First-principles data

DFT-r2SCAN predicts that Ti2TaNbGe2 [P-4m2, #115] has a mass density of 8.366 g cm⁻³, a ⟨dNN⟩ of 2.624 Å, a lattice parameter along the a axis of 3.763 Å, a length of lattice vector c of 7.218 Å and a ⟨dNN⟩ (Ti site, 5-fold coordination) of 2.700 Å.